Computed values

PtAlGe (111) surface in F-43m by RPA, on RPBE's structures -> ΔE_ads of CO at the RPA level -0.47 eV